Calculated properties

According to r2SCAN+rVV10, C$_{26}$H$_{18}$I$_{2}$N$_{2}$Pd (#2) has a 2p orbital population per N atom (occupied states) of 3.6, a barycentre of the filled part of the N 2p band referenced to the valence band edge E$_{v}$ of -5.45 eV, a 1s orbital population per H atom (occupied states) of 0.7, a barycentre of the filled part of the H 1s band referenced to the valence band edge E$_{v}$ of -6.06 eV, a 4d orbital population per Pd atom (occupied states) of 9.0 and a barycentre of the filled part of the Pd 4d band referenced to the valence band edge E$_{v}$ of -1.74 eV.
At the DFT (r2SCAN) level, Au6Ga2Al (C2/m) shows a 5d orbital population per Au atom (occupied states) of 9.7, an E$_{F}$-referenced center of mass of the occupied Au 5d partial DOS of -4.81 eV, a 4s orbital population per Ga atom (occupied states) of 1.4, an E$_{F}$-referenced center of mass of the occupied Ga 4s partial DOS of -6.45 eV, a 4p orbital population per Ga atom (occupied states) of 2.2 and an E$_{F}$-referenced center of mass of the occupied Ga 4p partial DOS of -4.26 eV.